DFT results

Zr$_2$CuSi$_4$(001) (Cmcm, no. 63) (5.5 Å film) was studied in DFT-HSE06, where its workfunction equals 4.34 eV.

Pd substituting for Sn in NiAs-type SnCu (P63/mmc) (25% Pd) was studied in r2SCAN-L, where its density of electronic states g(E) within roughly 0.4 eV on either side of the Fermi level equals 0.444 states/eV per atom.

A substitutional W impurity at the Si site (W$_{\mathrm{Si}}$) (site 2 of 2) in palladium silicide (P31m, no. 157) (1 in 9) was studied in DFT-r2SCAN, where its ΔE$_{sub}$ equals 3.15 eV.

Within DFT-HSE06, InSbO$_3$(11-20) (R3m, no. 160) (8.9 Å film) is found to have an ionization potential (IP) of 7.77 eV.